YSc2AlInN5 (Cm, monoclinic) was studied in r2SCAN+D3(BJ) (remark: doubtful: it includes the strain energy of another functional's geometry), where its E_mix (ref. YSc2In2N5 and YSc2Al2N5, both Cm) equals 19.84 meV atom⁻¹.